Simulation summary

Calculations on an O atom (neighbours Ga at 1.83 Å (which has 4 O), Zn at 1.83 Å (3 O), Zn at 1.94 Å (4 O); 2.72 Å from the defect) at an O vacancy holding one H (charge -1; as H on metal; the missing O was bonded to 1 In, 1 Ga and 2 Zn; nearest metals Ga at 1.9 Å, Zn at 2.4 Å, Zn at 2.5 Å, In at 2.9 Å and Ga at 3.4 Å) in a-InGaZnO4 (cooling rate 270 K/ps) with HSE06 on r²SCAN geometries (remark: such values missed their lab check; a learned potential made the glass; it may ionize in a larger cell; metals trap two of the electrons, and in HSE06 such forms are almost never as stable as charge +1) yield a ¹⁷O QCC (C_Q) of 4.51 MHz and an asymmetry parameter of the nuclear quadrupole interaction of 0.45.